{"compound": "Fe₂CoPtNi₂", "space_group": "P4mm", "system": "(110)-plane biaxial strain: -2.4%, cell clamped out of plane", "method": "PBEsol", "net moment [μB per atom]": 1.40}
{"compound": "AgTeO", "space_group": "P1", "system": "(001)-plane biaxial strain: -3%, cell clamped out of plane", "method": "PET-OMAD-S (machine-learned potential)", "energy relative to the unstrained cell [meV/atom]": 11.10, "mean in-plane stress, positive in tension [GPa]": -3.294}
{"compound": "TiSn3S5Se3", "space_group": "R3m", "method": "MACE-MPA-0 (machine-learned potential)", "bulk modulus [GPa]": 32}
{"compound": "KBr₂", "space_group": "C2/m", "system": "(100)-plane biaxial strain: +4.5%, cell clamped out of plane", "method": "r²SCAN", "energy relative to the unstrained cell [meV/atom]": 11.41, "mean in-plane stress, positive in tension [GPa]": 0.917}
{"compound": "CdZn₄Se₅", "space_group": "R3m", "system": "-1.5% equibiaxial strain in (0001)", "method": "PET-MAD-S 1.6 (machine-learned potential)", "energy relative to the unstrained cell [meV/atom]": 3.742, "mean in-plane stress, positive in tension [GPa]": -1.727}
{"compound": "SrFe2SiP", "space_group": "I4mm", "method": "HSE06", "energy of formation [eV per atom]": -0.11}
{"compound": "ScFeB₂O₆", "space_group": "R-3", "method": "r²SCAN", "remark": "not the ground state", "hole mass (harmonic mean over directions) [m_e]": 1.423, "largest spin moment on one atom [μB]": 4.136}
{"compound": "Ca₂CdNSb", "space_group": "P4/mmm", "method": "HSE06", "energy of formation [eV per atom]": -0.74}
{"compound": "InGaAsSb", "space_group": "P2₁/m", "system": "keeping the InGaPSb lattice", "method": "PBEsol", "density of states within about 0.2 eV of the Fermi level [states/eV per atom]": 0.381}
{"compound": "K₂Li₂PbO₄", "space_group": "C2/m", "method": "HSE06", "computed smallest direct gap [eV]": 3.281}
{"compound": "NaAgCdSnO₄", "space_group": "I-4", "method": "GW (G0W0@r2SCAN)", "computed band gap [eV]": 1.54}
{"compound": "enargite (Cu₃AsS₄)", "system": "+0.5% equibiaxial strain in (100)", "method": "HSE12s", "computed band gap [eV]": 1.67, "experimental value": "unstrained Cu3AsS4 (enargite, Pmn21): band gap = 1.28 eV"}